First-principles data

Compound, Theory, Remark, Result
cyclo[CH(O)CH2CH2CHCHCH2CH2CH]_ad + O_ad → cyclo[CCH2CH2CH(O)CHCH2CH2CH]_ad + OH_ad on the (211) surface of Rh, harmonic transition-state theory on r2SCAN+rVV10//rev-vdW-DF2, the same calculation in rev-vdW-DF2 missed its lab check on barriers; the slab's lower magnetic state isn't used, "log10 of the site-normalized forward rate constant in s⁻¹ at unit coverages, 200 °C -0.3; log10 of the site-normalized forward rate constant in s⁻¹ at unit coverages, 300 °C 2.1; log10 of the site-normalized forward rate constant in s⁻¹ at unit coverages, 400 °C 3.7; log10 of the reverse rate coefficient in s⁻¹ per surface site at 300 °C, for unit coverages of the reacting species -1.0"
decomposition of adsorbed CCCC to adsorbed CCC and adsorbed atomic carbon on the Ru(0001) surface, harmonic transition-state theory on RPBE//rev-vdW-DF2, -, "decadic logarithm of the forward rate coefficient in s⁻¹ at 200 °C 1.6; decadic logarithm of the forward rate coefficient in s⁻¹ at 300 °C 3.5; decadic logarithm of the forward rate coefficient in s⁻¹ at 400 °C 4.9; log10 of the reverse rate coefficient in s⁻¹ per surface site at 300 °C, for unit coverages of the reacting species -1.7"
the reaction Mo(CO)5* → Mo(CO)4* + CO* on Mo(111), harmonic transition-state theory on r2SCAN+rVV10//rev-vdW-DF2, the same calculation in rev-vdW-DF2 missed its lab check on barriers, "decadic logarithm of the forward rate coefficient in s⁻¹ at 200 °C 10.6; decadic logarithm of the forward rate coefficient in s⁻¹ at 300 °C 11.0; decadic logarithm of the forward rate coefficient in s⁻¹ at 400 °C 11.3; log10 of the reverse rate coefficient in s⁻¹ per surface site at 300 °C, for unit coverages of the reacting species 1.7"